Calculated properties

Compound & Symmetry & Case & Functional & Remark & Activation energy for net-transport (not tracer) diffusion of Al along the a axis at 300 °C [eV] & log10 of the mass-transport (non-tracer) diffusion coefficient of Al along the a axis in cm²/s at 100 °C & log10 of the mass-transport (non-tracer) diffusion coefficient of Al along the a axis in cm²/s at 300 °C & log10 of the mass-transport (non-tracer) diffusion coefficient of Al along the a axis in cm²/s at 400 °C \\
\hline
Al6Re & Cmcm & 0.2 at.% excess Al & RPBE + transition-state theory with r²SCAN vibrations & the same calculation in r2SCAN missed its lab check on diffusion in compounds; a lower path may exist & 1.76 & -26.3 & -18.1 & -15.8 \\